Within MS-B86bl, Cd3Sn3Se2Te4 [C2/m, no. 12] is found to have a V/N of 28.4 Å³/atom.

Within PET-MAD-S 1.6 (machine-learned potential), the Hf-Zn-Ga compound Hf4ZnGa [I422, no. 97] is found to have a polycrystalline shear modulus in the Voigt-Reuss-Hill approximation of 58.07 GPa, a modulus of elasticity (Hill average) of 147.1 GPa, a second-order elastic constant C11 of 172.7 GPa, a second-order elastic constant C12 of 82.08 GPa, a second-order elastic constant C13 of 63.78 GPa and a second-order elastic constant C33 of 180.4 GPa.

Sr2CdAsSb [Cmc21, no. 36] ((010) in-plane biaxial strain of +1%) was studied in HSE, where its lowest optical phonon frequency at Γ (imaginary shown as negative) equals 51.23 1/cm.

mercury lead sulfide (HgPbS2) [P-4m2, no. 115] (at p = 2 GPa) was studied in GGA-PBEsol (remark: without LO-TO splitting), where its maximum zone-center phonon frequency (no LO-TO splitting) equals 266 1/cm.